Formula; Symmetry; Case; Method; DOS within ~0.4 eV of E_F [states/eV per atom]
Sn7Ge6Si3; P3m1, #156; neutral Sn vacancy (V_Sn) (site 6 of 7), 48-atom cell; HISS; 0.130
Y4AsP2; P21/m; Zr substituting for Y (next to 4 P), 1 in 16; HSE06 hybrid DFT; 0.452